Calculated properties

According to LDA, AlSc₂N₃(001) (space group I4/mmm, no. 139) (thickness t = 13.1 Å) has an ionization potential of 3.37 eV.
According to PBE0@PBE, BaZrO₃(100) (space group I4/mcm, no. 140) (thickness t = 9.0 Å) has an ionization potential of 7.42 eV.